When MgSb2S4 (space group C2/m) is calculated with r²SCAN+rVV10, the average Bader volume of Mg is 5.6 Å^3, the average Bader volume of Sb is 24.0 Å^3 and the average Bader volume of S is 29.5 Å^3. We ran r²SCAN+rVV10 on Mn$_2$RuTe$_6$ (space group P$\bar{3}$1m) and found that its logarithmic volume derivative of the magnetic moment is 0.72 and its bulk modulus −V(∂P/∂V) is 38.5 GPa.